Computed values

CF4 adsorbed on non-crystalline SiO2 after drying, with strained, exposed Si atoms and 1.4 free OH per square nanometre, associative (non-dissociative) adsorption at 0.69 nm⁻² by r2SCAN+rVV10 (remark: this method missed its lab check; one small patch, and a learned potential made the glass; the surface is metastable, as it has a lower form) => energy of adsorption, negative when adsorption is favorable -0.34 eV
CH3C-precovered Ir(111) (3.7 CH3C per nm²) with adsorbed Ir(CH2CHCH2)2, slab cell with a surface area of 1.61 nm² by optB88-vdW//rev-vdW-DF2 (remark: the same calculation in rev-vdW-DF2 missed its lab check on clean surfaces; the clean surface's cell may differ in width) => change in E_ads with respect to the pristine surface (positive = less strongly bound) 0.65 eV
gas-phase reaction Sc(Me-amd)Cp2 → Sc(CH3NC(CH2)NCH3)Cp + CpH, Me-amd: N,N'-dimethylacetamidinate by optB88-vdW//PBE0-D3(BJ) (remark: the same calculation in ωB97M-V missed its lab check on main-group barriers; the saddle lies below the separated products) => enthalpy barrier at 298 K for one step 193.8 kJ/mol
a-InGaZnO4 at a low density of 5.24 g/cm³, Zn atom (neighbours O at 1.93, 1.96, 2.05 and 2.18 Å; nearest metal Ga at 2.78 Å; 3.12 Å from the defect) at interstitial H (charge +1; as a hydroxyl; nearest metals In at 2.6 Å, In at 2.7 Å, Ga at 3.0 Å, Ga at 3.1 Å and Zn at 3.1 Å) by r2SCAN ΔSCF (remark: not checked against measurements; a learned potential made the glass; without the cell's charged background, about 0.2 eV higher per unit of positive charge) => zinc 2p core-level binding energy minus its mean value in the film without defects 0.63 eV
elementary step *Ti(NH3)Br2 → *Ti(HBr)(NH2)Br on the N/Ti-terminated (100) surface of TiN by rev-vdW-DF2 => length of the breaking N-H bond in the transition state 2.36 Å, TS Br···H distance (bond formation) 1.44 Å, absolute value of the transition-state imaginary frequency, frozen slab 296 cm⁻¹, Bader charge on the adsorbate in the transition state (net) -0.07 e, zero-point energy correction to the forward activation energy -0.18 eV
m-ZrO2 (111) slab in vacuum (P21/c, 3 cation layers), 4 O replaced by 2 F apiece on each surface per 49 Å² cell by r2SCAN+rVV10 (remark: not checked against measurements) => tensile surface stress along the 7.33 Å in-plane lattice vector (compression negative) -0.82 N/m, surface stress τ transverse to the 7.33 Å unit-cell edge (τ > 0 tensile) 0.36 N/m, shear surface stress abs(f12) (axis 1 along the 7.33 Å lattice vector) 1.18 N/m
Cu in Fm-3m, Ru-N pair (Ru on Cu's site and interstitial N), 108-site supercell, 4.08 Å apart, sharing 1 host neighbour, N beside 6 Cu by PBEsol on rescaled r2SCAN geometries (remark: not checked against measurements; may not be converged with the k-mesh) => binding energy Eb (positive values indicate an attractive interaction) 0.012 eV
InGaZnO4 (R3m) with Ge on 6.25% of the Zn sites (7.7×10²⁰ cm⁻³), crystal with Ga and Zn in separate layers, periodic array of neutral dopants, at the undoped r2SCAN lattice, no spin-orbit coupling by r2SCAN (remark: not checked against measurements) => zone-folding-corrected Fermi velocity ratio vF(doped)/vF(undoped band) 1, spectral weight of the band crossing EF after unfolding 96 %, site-projected band weight on Ge (Fermi surface) 1.1 %, band weight on replaced host atom (undoped, at FS) 0.5 %
alumina (Al2O3), recoiling O atom, corundum-type, 4-fold Al coordination, 190-atom cell, T = 0 K, single 32.6 eV recoil event along [-0.57 1 -0.43 -0.25], 48° from the vector to a bonded neighbor, aimed to pass 1.1 Å from the O atom 4.5 Å ahead by HSE06 on r2SCAN geometries (remark: not checked against measurements) => highest potential energy of any trajectory frame, referenced to the ideal crystal 23.77 eV
cubic IrAl in Pm-3m, no. 221, Cl interstitial migration, p(Cl2) = 1 bar, dilute-solution approximation, compound formation neglected by r2SCAN+rVV10 + harmonic transition-state theory on rescaled r2SCAN geometries and vibrations (remark: not checked against measurements; the real crystal is probably full of vacancies, unlike this ideal one; the small cell strains the interstitial, raising its energy; the small cell strains the saddle, raising its energy) => log10 permeability in atoms/(m·s) at 100 °C -105.3, log10 permeability in atoms/(m·s) at 400 °C -50.5, log10 permeability in atoms/(m·s) at 800 °C -25.0
clean Ru(0001), C atom (in C2H3O; bonded to 3 H and C) of reacted MeCHO (split into C2H3O (on Ru) and H (on Ru)), adsorbate coverage of 0.99 per nm² by RPBE ΔSCF on r2SCAN+rVV10 geometries (remark: not checked against measurements; other products may be lower) => core-level C 1s binding-energy shift (relative to C bonded to 3 H and C in gaseous MeCHO, after adding the adsorbate-free surface's work function) -2.10 eV
a parallel bilayer of MoS2 sliding from AbA BcB to AbA CaC stacking, at -2% biaxial strain, sites lettered from the bottom, anions in capitals by LDA (remark: the same calculation in r2SCAN+rVV10 missed its lab check) => shear domain wall width (Frenkel-Kontorova model) 3.84 nm
gas-phase dissociative ionization e⁻ + GaMe2(PH3) → GaMe2 + PH3⁺ + 2 e⁻ by ωB97M-V//ωB97X-D3(BJ) (remark: not checked against measurements) => thermochemical threshold Eth(0 K) 10.06 eV
tetragonal SrNiSn3 in I4mm, no. 107, crystal structure from r2SCAN by LAK => ballistic conductance per unit area across the (001) plane 0.303 ×10¹⁵ S/m², ballistic conductance per unit area across the (100) plane 0.383 ×10¹⁵ S/m², ballistic conductance per unit area across the (110) plane 0.383 ×10¹⁵ S/m², ballistic conductance per unit area across the (101) plane 0.382 ×10¹⁵ S/m², ballistic conductance per unit area across the (111) plane 0.385 ×10¹⁵ S/m²
AlN(10-10) surface with each top-layer Al capped by one NH2 and each top-layer N by one H, band of the C-H stretch of CH2 bonded to C and N (the 3rd highest in wavenumber of 3 such; 4 modes per cell) at the reacting site after the step N-H* + Hf(NEtMe)4 → N-Hf(NEtMe)3* + HNEtMe, 0.9 nm² per periodic cell by PBEsol (remark: the product may have lower forms) => harmonic vibrational frequency (intensity-weighted average) 2815 cm⁻¹
second transition state in the aqueous cleavage of the Si-C bond of Si(OH)F2-CH2SiH3 (a cluster model of SiC or SiCO) by HF2⁻, 3 further explicit waters, etchant at 1 mol/L, associative path; at this point: Si-O breaks and H transfer by ωB97M-V/SMD//B3LYP-D4 => Wiberg bond order between the central Si and the leaving C 0.78, IAO charge on the central Si atom 1.89 e, IAO partial charge of the leaving carbon atom -1.10 e